First-principles data

crystal & space group & functional & ρ [g/cc] & decomposition energy ΔE$_{d}$ (compound minus competing phases) [meV/atom] & energy of cohesion [eV/atom] & total DOS at the Fermi energy [per eV per atom] \\
\hline
hexagonal Al$_{3}$BC & #194 & r2SCAN meta-GGA & 2.80 & 167 & 4.95 & 0.11 \\
Ni2FeAl & Fm-3m & r2SCAN meta-GGA & 7.17 & 48 & 4.74 & 0.96 \\